DFT results

When the yttrium-tungsten pair (Y(Zr)–W(Hf)) in HZO (Pc) (polar orthorhombic phase, alternating Hf/Zr (001) layers, charge state +1) is calculated with r2SCAN (remark: such values missed their lab check), the O 1s binding energy shift from the defect-free crystal in the initial-state approximation, for one atom 3.8 Å from the defect centre (lower value of 2 site types at this distance) is -0.20 eV, the initial-state chemical shift of the oxygen 1s binding energy, referenced to the perfect lattice, for the atom with the higher value of 2 distinct kinds lying 3.8 Å from the centre of the defect is 1.01 eV and the O 1s initial-state CLS (binding-energy scale, perfect-crystal reference) of one atom at a distance of 4.1 Å from the defect centre is -0.08 eV.